Computed values

Q: What does r2SCAN ΔSCF on r2SCAN+rVV10 geometries give for a C atom (in C9H16HfN2; bonded to H, 2 C and Hf; one of 5 alike) of the adsorbed product of the step O-Hf(C5H5)(NMe2)2* + H → O-Hf(C5H5)(NMe2)(NMeCH2)* + H2 (earlier: HfCp(NMe2)3 binds at O-H and loses NMe2 as HNMe2) on silanol-terminated SiO2 (α-cristobalite, (101) face) with 4.9 single ≡Si–OH sites per nm² (coverage = 0.61/nm2) (remark: not checked against measurements; the product may have lower forms)?
A: The C 1s core-level shift with respect to C bound to H, 2 C and Hf in gas-phase CpHf(NMe2)3 is 0.25 eV, the initial-state part of the C 1s shift (relative to C bonded to H, 2 C and Hf in gaseous HfCp(NMe2)3) is 0.81 eV and the final-state (screening) part of the C 1s shift (relative to C bonded to H, 2 C and Hf in gaseous HfCp(NMe2)3) is -0.56 eV.